DFT results

compound & space group & system & functional & result \\
\hline
Zr$_3$Co$_2$Au$_3$ & P$\bar{6}$2m & - & r2SCAN meta-GGA & ε″ (interband, 3 eV) 18; ε″ (interband, 5 eV) 7.9 \\
Ca$_2$Ag$_3$Au & Cm & - & r2SCAN meta-GGA & average Bader volume per Ca atom 14.7 Å3; average Bader volume per Ag atom 25.7 Å3; average Bader volume per Au atom 29.9 Å3 \\
SrPt2Ga2 & I4/mmm & - & r2SCAN meta-GGA & electronic DOS at the Fermi energy 0.38 per eV per atom \\
La2Cu3ZnAl4 & P-4m2 & - & r2SCAN meta-GGA & V$_{zz}$ at the La nucleus 6.73 ×10²¹ V/m²; EFG asymmetry (La) 0.23; unsigned quadrupole coupling constant (QCC) of La 33.5 MHz; highest nuclear quadrupole resonance frequency of lanthanum 7.15 MHz; V$_{zz}$ at the Zn nucleus -3.92 ×10²¹ V/m²; EFG asymmetry (Zn) 0.00 \\
MgPd$_6$Ag$_5$ & Cmmm & - & r2SCAN meta-GGA & bare intraband plasma frequency ħω_p 6.06 eV; smallest principal value of unscreened ħω_p 5.74 eV; negative of the ratio of the real to the imaginary part of the permittivity at 633 nm 0.33; solar absorptance of an opaque sample 35 %; daylight transmission at 10 nm thickness 32 %; hyperbolic spectral bandwidth Δ(ħω) 0.00 eV \\
BaIr2B2 & Fddd & - & r2SCAN meta-GGA & bare intraband plasma frequency ħω_p 2.45 eV; smallest principal value of unscreened ħω_p 2.29 eV; position of the lowest plasmon resonance 13.05 eV; solar absorptance of an opaque sample 56 %; daylight transmission at 10 nm thickness 30 %; hyperbolic spectral bandwidth Δ(ħω) 0.00 eV \\
Y2FeZn & P4/mmm & - & r2SCAN meta-GGA & number of 4d electrons per yttrium atom in filled states 2.4; normalized first moment of the occupied Y 4d projected density of states about E$_F$ -1.57 eV; number of 3d electrons per iron atom in filled states 6.7; normalized first moment of the occupied Fe 3d projected density of states about E$_F$ -2.20 eV; number of 3d electrons per zinc atom in filled states 9.9; normalized first moment of the occupied Zn 3d projected density of states about E$_F$ -7.15 eV \\
Sr$_2$Sn(OH)$_8$ & P2$_1$/c & 119Sn nuclear gamma resonance (NGR) spectrum & r²SCAN+rVV10 & Sn isomer shift relative to CaSnO$_3$ or SnO$_2$ 0.10 mm/s; quadrupole splitting ΔE$_Q$ of Sn -0.53 mm/s; V$_{zz}$ at the Sn nucleus 6.22 ×10²¹ V/m²; EFG asymmetry (Sn) 0.42 \\
La$_2$Ni$_2$Zn & C2/c & - & r2SCAN meta-GGA & average La Bader charge 1.15 e; average Ni Bader charge -0.87 e; average Zn Bader charge -0.55 e \\
Tl$_2$Cu$_2$MnBr$_6$ & C2/m & - & HSE06 hybrid DFT & computed bandgap 3.23 eV \\
mu-Ta$_6$Fe$_7$ & - & - & r2SCAN meta-GGA & average Bader volume per Ta atom 15.8 Å3; average Bader volume per Fe atom 13.0 Å3 \\
Mn$_6$FeRu & Cmmm & - & r2SCAN meta-GGA & avg. Im ε$_{inter}$ for λ from 800 to 2500 nm 38 \\
LaAu$_2$AlSi & P4/nmm & - & r2SCAN meta-GGA & electronic DOS at the Fermi energy 0.35 per eV per atom \\
Zr6PdAs2 & P-62m & - & r2SCAN meta-GGA & real part ε$_1$ of the complex permittivity for 633 nm light 1.2; Im(ε) at 633 nm 21 \\
K$_2$Sn(NH$_2$)$_6$ & R$\bar{3}$ & - & r2SCAN meta-GGA & volume per atom 11.0 Å³/atom \\
Ca$_2$Pt$_4$Ga$_3$ & Cmce & - & r2SCAN meta-GGA & Pt–Ga nearest-neighbor distance 2.54 Å; Ca–Pt nearest-neighbor distance 2.97 Å \\
Sr4CaAu5 & P4/mmm & - & r2SCAN meta-GGA & average Sr Bader charge 1.35 e; average Ca Bader charge 1.40 e; average Au Bader charge -1.36 e \\
Zr2Si & P-62m & - & r2SCAN meta-GGA & number of 4d electrons per zirconium atom in filled states 3.1; normalized first moment of the occupied Zr 4d projected density of states about E$_F$ -1.50 eV; number of 3p electrons per silicon atom in filled states 3.1; normalized first moment of the occupied Si 3p projected density of states about E$_F$ -2.53 eV \\
MgNi$_2$In$_2$ & P2$_1$/m & - & r2SCAN meta-GGA & real part ε$_1$ of the complex permittivity for 633 nm light 3.7; Im(ε) at 633 nm 12 \\
Ag$_6$Au$_5$Sn & Immm & - & r2SCAN meta-GGA & average Ag Bader charge 0.16 e; average Au Bader charge -0.30 e; average Sn Bader charge 0.56 e \\
RbCu(SO$_4$)$_2$ & P$\bar{1}$ & - & HSE06 hybrid DFT & computed bandgap 2.17 eV \\
LiMnRuO6 & C2 & - & HSE06 hybrid DFT & computed min. direct gap 1.58 eV \\
KSi$_2$P$_3$ & C2/c & - & HSE06 hybrid DFT & computed bandgap 1.68 eV \\
Na2LiIBr6 & P1, No. 1 & - & r²SCAN+rVV10 & conduction-band density-of-states effective mass 5.6 m_e; 300 K effective density of conduction-band states N$_C$ 3.3e+20 cm⁻³; energy distance from the lowest conduction band to the next 0.09 eV; m$_h$ 1.8 m_e; valence band DOS mass 2.0 m_e; N$_v$ at 300 K 6.9e+19 cm⁻³ \\
Li$_2$FeRh$_3$O$_8$ & R$\bar{3}$m & - & r²SCAN+U & bare intraband plasma frequency ħω_p 0.95 eV; smallest principal value of unscreened ħω_p 0.66 eV; position of the lowest plasmon resonance 1.29 eV; transparency bandwidth above the plasmon resonance 1.13 eV; solar absorptance of an opaque sample 78 %; daylight transmission at 10 nm thickness 81 % \\
AgFeCl$_3$ & C2/m & - & r²SCAN+U+rVV10 shifted to the HSE06 gap & static refractive index n(0) 2.00; ε$_{inf}$ 3.99; index of refraction at 589 nm 2.05; zero-frequency electronic birefringence Δn(0) 0.114; refractive-index anisotropy at 589 nm 0.133; Abbe number 24 \\
BaMn$_2$(PO$_4$)$_2$ & R$\bar{3}$ & - & r²SCAN+U & bulk modulus divided by modulus of rigidity 1.73; compressional wave velocity 5.38 km/s; S-wave velocity V$_S$ 3.07 km/s; average elastic wave velocity v$_m$ 3.41 km/s; Debye characteristic temperature 436 K; minimum lattice thermal conductivity 1.2 W m⁻¹ K⁻¹ \\
Ta$_5$Nb$_4$Al & C2/m & - & r2SCAN meta-GGA & ρ × λ (worst axis) 18.1 ×10⁻¹⁶ Ω m² \\
ZrHSeBr & R3m & - & r²SCAN+rVV10 & basal-plane hole effective mass 0.59 m_e; c-axis hole effective mass 2.5 m_e \\
Fr$_2$O & R$\bar{3}$m & - & r²SCAN+rVV10 & in-plane (ab) electron effective mass 0.24 m_e; electron mass parallel to the c-axis 0.30 m_e \\
Sc$_2$Ir$_3$Al & Cmmm & - & r2SCAN meta-GGA & real part ε$_1$ of the complex permittivity for 633 nm light -2.4; Im(ε) at 633 nm 17 \\
MgHgCd2Se4 & I-42m & - & GW (G0W0 from r²SCAN) & computed bandgap 1.87 eV \\